Simulation summary

At the r2SCAN+rVV10 level, a single O adatom on a MoTe$_2$ monolayer shows a shortest distance to an Te atom at the transition state of the lowest-barrier hop of 1.98 Å, an adatom z coordinate at the saddle point of the easiest hop, with the clean surface's topmost atom at z = 0 of 1.30 Å, a Bader charge in the transition state (TS) of the easiest hop of -1.03 e and an adatom spin moment magnitude (Hirshfeld) at the lowest-barrier hopping saddle point of 0.04 Bohr magnetons.